α-cristobalite SiO$_{2}$(101) terminated by 4.9 non-geminal single silanol groups per nm², reaction O-WF5* + Si2H6 → O-WHF4* + SiH2(SiH3)F (ligand swap with a co-reactant; following O-H* + WF6 → O-WF5* + HF; the grafted W is bonded to one O of the surface), 1.63 nm² cell; r2SCAN+rVV10; R(W-H) in the transition-state geometry, new bond: 1.86 Å; R(Si-F) in the transition-state geometry, new bond: 1.96 Å; transition-state interatomic distance of the H–Si bond broken in the reaction: 1.62 Å; transition-state interatomic distance of the W–F bond broken in the reaction: 2.11 Å; lower bound on the magnitude of the imaginary frequency at the transition state: 130 cm^-1